Calculated properties

Formula & Case & Functional & Remark & Average initial-state Si 2p core-level binding energy shift with respect to the mean line position within the silicon [eV] & Minimum initial-state ΔBE(Si 2p) vs. mean line in the Si interior [eV] & Maximum initial-state Si 2p core-level shift relative to the mean line inside the Si [eV] \\
\hline
HfO$_2$/nitrided SiO$_2$ bilayer on a (001)-oriented silicon substrate & model's 2 Si atoms bonded to two N and two O in the amorphous SiO2 on the channel's upper face in a stack & PBEsol on HSE06 geometries & atoms' shifts narrowly missed their lab check; one small model of the interface; the frozen core made Si's shifts 12% too large in test molecules; includes this model's interface dipole & 0.40 & 0.06 & 0.74 \\